Computed values

CuGaSi2O6 (C2/c) was studied in hybrid DFT (HSE06), where its calculated band gap equals 2.90 eV.

6H-barium ruthenium trioxide (P6_3/mmc) was studied in DFT (r2SCAN), where its shear modulus equals 62 GPa and its modulus of elasticity equals 163 GPa.

Within r2SCAN+rVV10, the Sr4Mg2Sb2S3 (01-13) surface (P-3m1) is found to have an E_surf of 0.52 J/m^2.

Within DFT (r2SCAN), PtHg2 (P4/mmm) is found to have a shear modulus of 29 GPa and a modulus of elasticity of 79 GPa.

Within DFT (r2SCAN), x-calcium orthosilicate is found to have a ρ_calc of 2.88 g cm⁻³, an energy relative to competing phases of 16 meV per atom and a cohesive energy E_c of 6.20 eV per atom. Experiment gives Ca2SiO4 (phase not stated) a density of 2.97 g/cm³ (293 K, approximate).

Within r2SCANh, Cs8MnSn8I7O48 (P312) (remark: the magnetic order is undecided) is found to have a maximum local moment m_max of 2.52 μB and a magnetisation μ_0M of 0.00 T.

CaGa2SiO6 (P2_1/c) was studied in DFT (r2SCAN), where its atomic volume equals 11.2 Å³/atom.

TaRu3C (Pm-3m) was studied in DFT (r2SCAN), where its shear modulus equals 159 GPa and its modulus of elasticity equals 407 GPa.

Hf2TaSe6 (P-31m) was studied in r2SCAN+rVV10, where its area-normalized exfoliation energy equals 21.3 meV/Å².

MgBeAsN3 (Cc) was studied in hybrid DFT (HSE06), where its calculated band gap equals 4.97 eV.

Mn7Al2Bi6 (C2/m) was studied in DFT (r2SCAN), where its K_0 equals 51 GPa.

Within DFT (r2SCAN), NaLi2Sc4W3Mo2Co2 (P4/mmm) is found to have a surface energy weighted by Wulff facet area fractions of 0.69 J/m^2, a proportion of the equilibrium particle surface occupied by the dominant facet type of 73 %, a flatness of the equilibrium crystal shape of 5.03, an elongation of the equilibrium morphology of 1, a Wulff shape sphericity Ψ of 0.61 and an E_form (5 nm NP) of 0.122 eV per atom.

Within DFT (PBEsol), Ag5Cd3Al4 (P-6m2) is found to have a K_0 of 94 GPa.

Hg2SiTe4 (I-4) was studied in r2SCAN+rVV10, where its ρ_calc equals 6.96 g cm⁻³, its energy relative to competing phases equals -20 meV per atom and its cohesive energy E_c equals 2.48 eV per atom.

Li4ZnWO6 (C2/m) was studied in hybrid DFT (HSE06), where its ΔE_f equals -2.08 eV per atom.

Within DFT (r2SCAN), Tc3Co (P6_3/mmc) is found to have an atomic volume of 13.2 Å³/atom.

LiCoP2O7 (P21/c) was studied in r2SCAN+U, where its ΔE_f equals -2.18 eV per atom.

Within r2SCAN+rVV10, NaCaHO (Pm) is found to have a K_0 of 56 GPa.

Within r2SCAN+rVV10, rock salt nickelous oxide is found to have a magnetic moment per atom of 0.00 μ_B/atom.

Within DFT (r2SCAN), Ni9CdInSnN3 (P3m1) is found to have a shear modulus of 71 GPa and a modulus of elasticity of 190 GPa.

Within r2SCAN+rVV10, Cs2HfI4Br2 (Imm2) is found to have an atomic volume of 40.8 Å³/atom.

Within DFT (r2SCAN), NbNi (R-3m) is found to have a ρ_calc of 8.98 g cm⁻³, an energy relative to competing phases of 15 meV per atom, a cohesive energy E_c of 5.75 eV per atom and a density of states at the Fermi level of 0.81 per eV per atom.

Within hybrid DFT (HSE06), Pb15Zr16TeO48 (Cm) is found to have a calculated electronic band gap E_g with SOC included of 2.12 eV, a ρ_calc of 7.85 g cm⁻³ and an energy relative to competing phases of 70 meV per atom.

Sc2Ru5RhAl4 (P-3m1) was studied in SCAN (remark: the magnetic order is undecided), where its magnetic moment per atom equals 0.03 μ_B/atom.